First-principles data

HSE predicts that Pd6In3Tl2Ga intermetallic in #65 has a volume of 17.6 Å³/atom.
PBEsol+SOC gives CuSO4 in I-4 (on the lattice of AgSO4) a net magnetic moment of 0.17 μB/atom.
LDA predicts that silver cesium gallium fluoride (AgCs2GaF6) in #164 has a mean electron effective mass of 0.56 m_e.
HISS predicts that Mg2Sn2P3As in #5 has a lowest optical phonon at the zone centre (negative if imaginary) of 89.85 cm⁻¹.
r²SCAN predicts that barium iridium oxide (Ba2IrO4) in #139 (strained +1.2% in shear between [100] and [001]) has a lowest optical phonon at the zone centre (negative if imaginary) of 95.86 cm⁻¹.
r²SCAN predicts that NbMoSi in Fmmm has an electron-phonon coupling constant λ of 0.769 and an electrons' mean free path at 300 K of 2.670 nm.
r²SCAN gives Ba3Sr3As4P2 in #189 a bulk modulus of 41 GPa.
WC gives Zr6InZn intermetallic in #200 a density of states within about 0.2 eV of the Fermi level of 0.673 states/eV per atom.
PBEsol+SOC predicts that CrAu5 intermetallic in #123 (remark: not the ground state) has a density of states within about 0.2 eV of the Fermi level of 0.655 states/eV per atom, a largest spin moment on one atom of 3.313 μB and a largest orbital moment on one atom, in size of 0.012 μB.
EAM (force field) gives TiCuAl2 intermetallic in #123 (remark: doubtful: it relaxed to a cell whose proportions differ from the given one's by over 8%) a lowest optical phonon at the zone centre (negative if imaginary) of 138.4 cm⁻¹.
r²SCAN gives indium gallium aluminum oxide (In2GaAlO6) in #187 (+2.4% isotropic strain within the (0001) plane) a computed band gap of 2.26 eV.
HISS gives Cu2SiS3 in Imm2 a volume of 17.7 Å³/atom.
GGA-PBEsol gives hafnium niobium titanium nitride (HfNbTi2N4) in #65 (remark: without LO-TO splitting) a highest zone-center phonon frequency of 634 cm-1.
GGA-PBEsol predicts that yttrium selenide fluoride (YSeF) in #129 (remark: doubtful) has a mean electronic relative permittivity of 7.150 and a long-wavelength refractive index (mean over directions) of 2.674.
HSE gives Li6SbO5I in F-43m (on the lattice of Li6PO5I) a computed smallest direct gap of 4.189 eV.
MS-PBEl gives LaRu2GeP in #107 a formation energy of -0.90 eV/atom.
GGA-PBEsol predicts that GaAl3BP5 in #160 has a volume of 18.6 Å³/atom.
HSE gives HfTiAl2 intermetallic in #123 (strained +1.5% in shear between [001] and [110]) (remark: without LO-TO splitting) a highest zone-center phonon frequency of 315 cm-1.
HISS+SOC predicts that Ga3Al3As4Sb2 in Cm has a mean electron effective mass of 0.11 m_e.
SevenNet-0 (machine-learned potential) gives CdNbPd2 intermetallic in #123 a lowest optical phonon at the zone centre (negative if imaginary) of 72.95 cm⁻¹.
LDA predicts that barium silver tin antimonide (BaAgSnSb) in #63 (at the lattice parameters of BaCuSnSb) has a density of states within about 0.2 eV of the Fermi level of 0.359 states/eV per atom.
In experiments on AlF3 (R-3c), the band gap is 11.0 eV (approximate value). vdW-DF-C09 predicts that alpha-aluminium trifluoride in #167 has a computed band gap of 7.84 eV.
MACE-MPA-0 (machine-learned potential) predicts that yttrium gold oxide (Y2AuO2) in #139 has a shear modulus (Hill average) of 19.72 GPa, a Young's modulus (Hill average) of 54.47 GPa, an elastic constant C11 of 135.6 GPa, an elastic constant C12 of 63.54 GPa, an elastic constant C13 of 46.42 GPa and an elastic constant C33 of 111.1 GPa.
r²SCAN predicts that Y8Si5C in #82 (+1.2% isotropic strain within the (001) plane) has a lowest optical phonon at the zone centre (negative if imaginary) of 40.39 cm⁻¹.